Relaxed structures from a DFT study of interstitial Cl in amorphous Ga-Zn oxide (Ga:Zn = 1:1)

They can include metastable forms and reference structures, such as a clean host or a free molecule. Learned potentials proposed many of the starting structures, and made any amorphous part.

A periodic cell (ClGa36O90Zn36, charge -1), relaxed in r2SCAN:
163
Lattice="12.6413 0 0 0 12.6413 0 0 0 12.6413" pbc="T T T"
O 11.149 1.345 0.001
O 7.875 11.96 0.138
Ga 10.375 2.918 0.296
O 5.618 9.751 0.444
O 11.387 4.455 0.6
Zn 12.299 0.055 0.833
O 3.977 2.525 0.772
Zn 8.905 7.8 0.762
Ga 4.102 10.76 0.767
O 8.927 5.713 0.874
Ga 11.6 9.247 0.978
O 4.527 12.494 1.003
O 6.471 4.441 1.145
O 2.455 7.666 1.123
O 11.023 11.094 1.154
Zn 7.723 0.981 1.27
O 1.392 12.268 1.443
Zn 2.76 1.003 1.553
O 9.042 2.782 1.61
O 10.874 7.6 1.568
Zn 7.16 10.895 1.577
Ga 5.43 3.038 1.736
Zn 6.357 8.267 1.704
Ga 10.96 5.821 1.893
O 8.101 9.15 1.987
Ga 8.132 4.484 2.087
O 0.382 9.344 2.328
O 3.32 10.207 2.385
O 1.588 2.601 2.463
Ga 1.576 10.795 2.48
O 6.574 1.869 2.625
O 0.1 5.727 2.558
Zn 1.056 7.44 2.6
O 8.588 12.3 2.663
Zn 3.674 8.309 2.782
Ga 10.335 11.765 2.801
O 11.425 0.625 2.983
Zn 10.162 2.081 3.049
Ga 0.703 4.089 3.087
O 9.865 4.939 3.13
O 5.99 11.056 3.108
O 5.523 7.969 3.347
O 3.58 0.884 3.395
O 4.502 3.602 3.354
O 7.221 4.968 3.647
Zn 9.101 9.063 3.629
Ga 4.843 12.281 3.722
Ga 2.902 2.63 3.848
O 10.58 10.282 3.782
O 11.833 3.231 3.937
O 2.483 7.376 3.969
O 1.1 11.304 4.224
Zn 7.588 11.511 4.246
Zn 12.569 1.389 4.448
Ga 7.079 1.868 4.364
O 2.053 4.331 4.375
O 9.668 7.431 4.398
Zn 12.328 9.923 4.352
O 8.924 1.958 4.522
Ga 5.656 4.476 4.522
Ga 10.734 4.495 4.71
Zn 8.425 6.012 4.702
Ga 2.895 5.878 4.901
Ga 6.346 8.47 4.939
O 6.247 0.313 4.987
O 7.753 9.677 5.047
O 1.831 1.602 5.185
O 12.621 8.33 5.295
Ga 2.136 12.357 5.309
O 3.888 11.688 5.366
O 6.376 3.095 5.533
O 4.654 5.68 5.46
O 9.026 11.854 5.526
O 11.63 5.833 5.557
Ga 10.925 7.646 5.682
Ga 9.643 0.874 5.859
O 9.301 4.45 5.946
O 7.195 7.008 5.852
O 11.447 1.02 6.009
O 5.154 8.604 6.326
Zn 1.47 8.206 6.496
Zn 5.292 0.044 6.592
O 2.085 6.261 6.56
O 10.559 9.393 6.648
Zn 4.097 10.105 6.6
Ga 8.96 10.423 6.681
Zn 7.87 3.264 6.837
Zn 0.238 5.809 7.011
Zn 5.397 6.757 7.047
O 1.422 12.466 7.033
Zn 2.376 1.877 7.207
O 3.335 3.609 7.203
O 2.367 9.688 7.246
O 8.689 1.579 7.256
O 9.89 6.939 7.304
Ga 8.145 7.512 7.415
Ga 10.156 5.135 7.486
Zn 12.243 1.047 7.704
O 11.788 4.374 7.823
O 7.927 9.266 7.824
O 4.25 1.078 7.857
Ga 2.924 5.208 7.922
O 0.115 7.612 8.035
O 5.221 11.207 7.996
Zn 4.903 2.938 8.091
Ga 11.605 9.077 8.139
Ga 1.573 11.039 8.186
O 9.127 11.521 8.237
O 6.602 3.635 8.253
O 0.966 2.106 8.496
O 4.172 6.367 8.543
O 6.966 6.603 8.474
Ga 9.058 0.616 8.78
O 9.117 4.391 8.797
Zn 6.292 9.751 8.773
O 12.595 10.511 8.801
Ga 0.386 3.701 9.059
O 1.485 5.17 9.074
O 10.78 1.372 9.157
Ga 7.356 4.993 9.172
Ga 4.314 12.369 9.183
O 2.613 11.756 9.555
Zn 0.868 7.001 9.736
O 10.615 8.919 9.663
Zn 9.161 10.249 9.725
Zn 10.299 3.197 9.771
O 7.929 1.055 10.125
O 5.263 8.658 10.085
Ga 4.093 7.247 10.167
Cl 4.275 3.369 10.379
O 7.346 10.213 10.533
O 12.067 3.604 10.611
O 2.364 7.662 10.709
Zn 12.005 10.533 10.727
O 5.192 12.607 10.742
O 9.413 6.598 10.767
O 10.281 11.539 10.791
Zn 11.306 0.583 10.854
O 7.167 4.711 10.991
Zn 7.089 12.18 11.022
Zn 7.397 2.628 11.141
Ga 10.756 7.778 11.112
O 12.219 6.582 11.161
Ga 2.058 12.092 11.356
O 0.254 12.196 11.402
O 9.331 3.42 11.501
Ga 6.355 8.97 11.538
Ga 8.841 5.238 11.718
O 4.433 6.271 11.691
O 2.775 1.077 11.81
Ga 12.533 4.904 11.84
O 12.587 9.187 12.03
Zn 2.616 3.043 12.068
O 2.793 10.565 12.129
Ga 4.727 1.059 12.233
Zn 1.846 8.855 12.235
O 1.644 4.646 12.3
O 9.963 9.03 12.315
Zn 6.052 5.689 12.384
Zn 2.703 6.241 12.504
Zn 9.529 11.025 12.471
O 6.427 1.821 12.565
O 6.964 7.527 12.574

A periodic cell (ClGa36O90Zn36, charge -1), relaxed in HSE06:
163
Lattice="12.6413 0 0 0 12.6413 0 0 0 12.6413" pbc="T T T"
O 11.172 1.366 0.003
O 7.879 11.953 0.149
Ga 10.377 2.924 0.29
O 5.616 9.752 0.443
O 11.38 4.465 0.581
Zn 12.3 0.05 0.836
O 3.989 2.521 0.771
Zn 8.91 7.796 0.755
Ga 4.102 10.757 0.768
O 8.918 5.706 0.868
Ga 11.604 9.242 0.976
O 4.52 12.49 0.987
O 6.467 4.433 1.138
O 2.452 7.656 1.11
O 11.026 11.089 1.166
Zn 7.712 0.978 1.273
O 1.388 12.262 1.458
Zn 2.776 0.98 1.552
O 9.054 2.79 1.607
O 10.886 7.588 1.552
Zn 7.162 10.891 1.591
Ga 5.423 3.047 1.747
Zn 6.366 8.274 1.701
Ga 10.965 5.815 1.888
O 8.109 9.144 1.985
Ga 8.127 4.482 2.076
O 0.38 9.339 2.33
O 3.309 10.192 2.371
O 1.596 2.611 2.458
Ga 1.575 10.787 2.483
O 6.582 1.89 2.624
O 0.098 5.709 2.557
Zn 1.063 7.421 2.576
O 8.584 12.287 2.67
Zn 3.668 8.301 2.788
Ga 10.332 11.765 2.805
O 11.41 0.625 2.99
Zn 10.154 2.086 3.059
Ga 0.705 4.082 3.098
O 9.871 4.94 3.123
O 5.976 11.076 3.109
O 5.521 7.974 3.336
O 3.606 0.903 3.385
O 4.501 3.609 3.355
O 7.219 4.979 3.629
Zn 9.103 9.067 3.639
Ga 4.841 12.291 3.748
Ga 2.902 2.625 3.836
O 10.577 10.294 3.796
O 11.834 3.236 3.947
O 2.477 7.35 3.952
O 1.11 11.29 4.228
Zn 12.328 9.914 4.343
Zn 7.578 11.51 4.256
Ga 7.076 1.87 4.361
O 2.056 4.318 4.379
O 9.671 7.431 4.399
Zn 12.555 1.39 4.459
O 8.916 1.94 4.527
Ga 5.661 4.483 4.512
Ga 10.739 4.51 4.702
Zn 8.424 6.011 4.699
Ga 2.893 5.868 4.898
Ga 6.339 8.47 4.928
O 6.24 0.325 4.994
O 7.741 9.673 5.032
O 1.836 1.581 5.179
O 12.607 8.343 5.323
Ga 2.12 12.34 5.33
O 4.651 5.676 5.449
O 3.88 11.698 5.375
O 6.392 3.11 5.517
O 11.624 5.838 5.564
O 9.002 11.851 5.552
Ga 10.917 7.649 5.687
O 7.192 7.016 5.839
Ga 9.634 0.866 5.864
O 9.306 4.451 5.933
O 11.434 1.009 6.013
O 5.141 8.603 6.3
Zn 1.465 8.207 6.509
Zn 5.284 0.043 6.601
O 2.083 6.261 6.553
Zn 4.098 10.104 6.613
O 10.548 9.389 6.666
Ga 8.962 10.424 6.699
Zn 7.87 3.256 6.838
Zn 0.232 5.823 7.017
Zn 5.391 6.764 7.034
O 1.402 12.453 7.042
Zn 2.378 1.898 7.194
O 3.346 3.621 7.222
O 2.364 9.695 7.247
O 8.695 1.574 7.262
O 9.875 6.938 7.292
Ga 8.134 7.518 7.4
Ga 10.152 5.139 7.47
Zn 12.239 1.037 7.707
O 11.78 4.387 7.823
O 7.91 9.269 7.808
O 4.246 1.08 7.865
Ga 2.923 5.221 7.917
O 0.114 7.616 8.043
O 5.214 11.209 8.002
Zn 4.9 2.938 8.122
Ga 11.603 9.075 8.146
Ga 1.571 11.034 8.196
O 6.604 3.637 8.255
O 9.129 11.518 8.252
O 0.957 2.126 8.464
O 4.166 6.377 8.538
O 6.968 6.596 8.454
Ga 9.063 0.613 8.784
O 9.119 4.397 8.784
Zn 6.3 9.766 8.792
O 12.601 10.496 8.809
Ga 0.381 3.711 9.043
O 1.482 5.174 9.058
O 10.78 1.369 9.165
Ga 7.363 4.996 9.163
Ga 4.308 12.373 9.184
O 2.612 11.758 9.557
Zn 0.875 6.997 9.741
O 10.615 8.915 9.666
Zn 9.17 10.254 9.743
Zn 10.302 3.206 9.761
O 7.933 1.051 10.12
O 5.272 8.654 10.092
Ga 4.101 7.248 10.163
Cl 4.293 3.355 10.4
O 7.348 10.214 10.542
O 12.072 3.617 10.595
O 2.376 7.665 10.702
Zn 12.01 10.534 10.734
O 5.189 12.614 10.736
O 9.422 6.595 10.782
O 10.289 11.538 10.807
Zn 11.31 0.582 10.865
O 7.181 4.715 10.979
Zn 7.086 12.192 11.039
Zn 7.398 2.627 11.135
Ga 10.759 7.776 11.111
O 12.221 6.585 11.16
Ga 2.064 12.095 11.359
O 0.264 12.195 11.403
O 9.336 3.42 11.496
Ga 6.356 8.972 11.544
Ga 8.847 5.232 11.717
O 4.438 6.258 11.672
O 2.774 1.077 11.817
Ga 12.533 4.907 11.831
O 12.592 9.189 12.035
Zn 2.618 3.045 12.086
O 2.796 10.57 12.13
Ga 4.727 1.061 12.229
Zn 1.854 8.856 12.229
O 1.639 4.648 12.289
O 9.975 9.026 12.316
Zn 6.061 5.688 12.37
O 6.434 1.802 12.55
Zn 2.712 6.238 12.489
Zn 9.535 11.022 12.484
O 6.962 7.53 12.571
